First-principles data

formula	symmetry	theory	reflectance (450 nm) [%]	reflectance (550 nm) [%]	reflectance (633 nm) [%]	reflectance (650 nm) [%]
Ca2Rh4Sb3Sn	No. 115	r2SCAN	39	48	57	58
Ba2IrRh	No. 38	r2SCAN	46	46	45	44
Sc6SiSn2	No. 189	r2SCAN	47	48	49	49
SnTa2	No. 139	r2SCAN	50	51	53	53